Simulation summary

Formula & Symmetry & System & Functional & Mean nearest-neighbour distance [angstrom] & Film thickness t from the outermost nuclear positions [angstrom] & Minimum atomic pair distance r_min [angstrom] \\
\hline
(10-10) trigonal ordered CuIn0.5Ga0.5O2 surface & P-3m1, No. 164 & 10.9 Å slab & DFT (PBEsol) & 1.887 & 10.45 & 1.825 \\